Q: What does r²SCAN give for an O atom (bonded to 1 In, 1 Ga and 1 Zn; 2.48 Å from the defect) at an O vacancy holding one H (charge -1; as H on metal; the missing O was bonded to 1 In, 1 Ga and 2 Zn; nearest metals Ga at 1.9 Å, Zn at 2.0 Å, In at 2.2 Å, Zn at 2.7 Å and Ga at 3.5 Å) in a-InGaZnO4 (low density, 5.53 g/cc) (remark: not checked against measurements; a learned potential made the glass; it may ionize in a larger cell; metals trap two of the electrons, and in HSE06 such forms are almost never as stable as charge +1; without the cell's charged background, about 0.2 eV higher per unit of positive charge; with the core hole its sign may differ)?
A: The O 1s BE shift (initial state only) vs. mean O BE of the defect-free film is -0.04 eV and the ΔE_B(O 1s, initial state) with respect to the same site in the defect-free cell is 0.33 eV.